Calculated properties

Calculations on F2 O6 P2 Zr1 [P3̄m1, No. 164] with rVV10 yield a GH of 29.31 GPa, a Young's modulus E in the Hill approximation of 69.88 GPa, a C11 of 162.6 GPa, a C12 of 54.61 GPa and a C13 of 18.53 GPa.
Calculations on Ga1 Ta1 Zr1 [Imma, No. 74] with PET-OMAD-S (machine-learned potential) yield a GH of 61.25 GPa, a Young's modulus E in the Hill approximation of 159.6 GPa, a Voigt-Reuss-Hill Poisson ratio ν_VRH of 0.303, a speed of sound (longitudinal, polycrystalline) of 4.588 km/s, a shear sound speed (polycrystalline) of 2.438 km/s and a Debye temperature (elastic) of 307.4 K.
With PET-MAD-S 1.6 (machine-learned potential), we obtain for Hg1 Mg1 P4 Pb1 Sn1 [I4̄, No. 82] a GH of 24.22 GPa, a Young's modulus E in the Hill approximation of 63.95 GPa, a C11 of 78.29 GPa, a C12 of 50.83 GPa, a C13 of 49.03 GPa and a C33 of 78.72 GPa.
With DFT-PBEsol, we obtain for Cd1 Hf1 N2 [R3̄m, No. 166] a GH of 69.02 GPa, a Young's modulus E in the Hill approximation of 185.3 GPa, a C11 of 403.7 GPa, a C12 of 119.7 GPa and a C13 of 110.2 GPa.
With MACE-MPA-0 (machine-learned potential), we obtain for Hf1 Mo1 N4 Ti2 [P3m1, No. 156] a GH of 153.7 GPa, a Young's modulus E in the Hill approximation of 387.7 GPa, a C11 of 516.5 GPa, a C12 of 163.3 GPa, a C13 of 155.2 GPa and a C33 of 457.9 GPa.
Calculations on O3 Ru1 Ti1 [R3̄, No. 148] with DFT-PBEsol yield a GH of 76.57 GPa, a Young's modulus E in the Hill approximation of 208.2 GPa, a C11 of 366.5 GPa, a C12 of 221.2 GPa and a C13 of 206.6 GPa.
Calculations on AlBN2 [Pmn21] with PET-OMAD-S (machine-learned potential) yield a GH of 175.5 GPa, a Young's modulus E in the Hill approximation of 428.4 GPa, a Voigt-Reuss-Hill Poisson ratio ν_VRH of 0.221, a Vickers hardness predicted by an empirical model of 26.50 GPa, a speed of sound (longitudinal, polycrystalline) of 11.98 km/s and a shear sound speed (polycrystalline) of 7.171 km/s.
Calculations on TiCo2Al2 [I4/mmm] with MACE-MPA-0 (machine-learned potential) (remark: doubtful: it relaxed to a cell whose proportions differ from the given one's by over 8%) yield a GH of 70.41 GPa, a Young's modulus E in the Hill approximation of 184.4 GPa, a C11 of 214.3 GPa, a C12 of 125.5 GPa, a C13 of 147.9 GPa and a C33 of 181.0 GPa.
With SevenNet-0 (machine-learned potential), we obtain for WRu4Al3 [Pmmm] a GH of 56.64 GPa, a Young's modulus E in the Hill approximation of 157.7 GPa, a Voigt-Reuss-Hill Poisson ratio ν_VRH of 0.392, a speed of sound (longitudinal, polycrystalline) of 5.680 km/s, a shear sound speed (polycrystalline) of 2.392 km/s and a Debye temperature (elastic) of 333.9 K.
With PET-MAD-S 1.6 (machine-learned potential), we obtain for Al1 Ga3 In2 P6 [Pmm2, No. 25] a GH of 42.03 GPa, a Young's modulus E in the Hill approximation of 106.0 GPa, a Voigt-Reuss-Hill Poisson ratio ν_VRH of 0.261, a Vickers hardness predicted by an empirical model of 6.347 GPa, a speed of sound (longitudinal, polycrystalline) of 5.630 km/s and a shear sound speed (polycrystalline) of 3.203 km/s.
With PET-MAD-S 1.6 (machine-learned potential), we obtain for Hf1 N4 Ti2 V1 [Pmmm, No. 47] a GH of 133.3 GPa, a Young's modulus E in the Hill approximation of 340.9 GPa, a Voigt-Reuss-Hill Poisson ratio ν_VRH of 0.279, a speed of sound (longitudinal, polycrystalline) of 7.380 km/s, a shear sound speed (polycrystalline) of 4.085 km/s and a Debye temperature (elastic) of 630.9 K.
Calculations on Al2 B2 Ga1 N5 [Imm2, No. 44] with PET-OMat-S (machine-learned potential) yield a GH of 151.5 GPa, a Young's modulus E in the Hill approximation of 373.9 GPa, a Voigt-Reuss-Hill Poisson ratio ν_VRH of 0.234, a Vickers hardness predicted by an empirical model of 22.88 GPa, a speed of sound (longitudinal, polycrystalline) of 10.36 km/s and a shear sound speed (polycrystalline) of 6.106 km/s.
With DFT-PBEsol, we obtain for Ca1 Li1 P1 [P6̄m2, No. 187] a GH of 32.55 GPa, a Young's modulus E in the Hill approximation of 80.33 GPa, a C11 of 118.1 GPa, a C12 of 36.16 GPa and a C13 of 8.69 GPa.
Calculations on CaLaPdCu [Amm2] with MACE-MPA-0 (machine-learned potential) yield a GH of 18.70 GPa, a Young's modulus E in the Hill approximation of 49.22 GPa, a Voigt-Reuss-Hill Poisson ratio ν_VRH of 0.316, a speed of sound (longitudinal, polycrystalline) of 3.461 km/s, a shear sound speed (polycrystalline) of 1.794 km/s and a Debye temperature (elastic) of 204.6 K.
Calculations on SrZnO2 [Cmcm] with rigid-ion Morse (force field) (remark: doubtful: the cell is unstable against strain in DFT) yield a GH of 30.77 GPa, a Young's modulus E in the Hill approximation of 83.51 GPa, a Voigt-Reuss-Hill Poisson ratio ν_VRH of 0.357, a speed of sound (longitudinal, polycrystalline) of 5.015 km/s, a shear sound speed (polycrystalline) of 2.364 km/s and a Debye temperature (elastic) of 329.0 K.
Calculations on Cu1 Ru3 [Pmmm, No. 47] with PET-OMAD-S (machine-learned potential) yield a GH of 133.7 GPa, a Young's modulus E in the Hill approximation of 345.2 GPa, a Voigt-Reuss-Hill Poisson ratio ν_VRH of 0.291, a speed of sound (longitudinal, polycrystalline) of 6.209 km/s, a shear sound speed (polycrystalline) of 3.368 km/s and a Debye temperature (elastic) of 476.8 K.